When Pd5AuTe (P4/mmm, tetragonal) is calculated with r²SCAN, the bulk modulus B is 149 GPa.
We ran r²SCAN on ScZrPt4Si2 (Amm2) and found that its mean interband ε″ (800–2500 nm) is 15.
We ran r2SCAN+rVV10 on NH4Au(SCN)2 (C2/c, monoclinic) and found that its electron effective mass along c is 0.41 m_0, its effective mass of electrons along the crystallographic b axis is 3.4 m_0 and its effective mass of electrons normal to the (100) plane is 17 m_0.
When SrLaPd4In2 (P-6m2, hexagonal) is calculated with r²SCAN, the bare Drude plasma energy is 4.93 eV, the minimum unscreened ħω_p over polarizations is 3.37 eV, the lowest volume plasmon energy Ep is 9.98 eV, the localised surface plasmon Q factor (−ε1/ε2) for 633 nm light is 0.36, the solar-weighted absorptance of an optically thick sample is 38 % and the visible light transmittance of a 10 nm film is 44 %.
We ran r²SCAN on LaMg11Pt (C2/m, monoclinic) and found that its N(EF) including spin-orbit coupling is 0.49 per eV per atom and its cohesion energy calculated with SO coupling is 2.37 eV per atom.
When Ti4NbIn3 (I4/mmm, tetragonal) is calculated with r²SCAN (remark: metallic, and in good metals electrons carry most of the heat), the bulk-to-shear modulus ratio is 2.38, the speed of longitudinal sound waves is 5.08 km s⁻¹, the shear-wave speed cs is 2.63 km s⁻¹, the Debye sound velocity vD is 2.95 km s⁻¹, the Debye temperature is 332 K and the minimum lattice thermal conductivity κ_min is 0.83 W/mK.
When Ba2BN2H (Pnma, orthorhombic) is calculated with r2SCAN + SOC, the valence-band spin splitting Δv is 0.00 meV, the spin-splitting parameter α of the valence band is 0.00 eV Å, the conduction band spin-splitting energy is 0.00 meV and the k-linear conduction-band spin-splitting coefficient is 0.00 eV Å.
When Ag2NiTi2Se6 (P-31m) is calculated with r²SCAN, the mean Ni spin magnetic moment including the spin polarization it induces is 2 μB.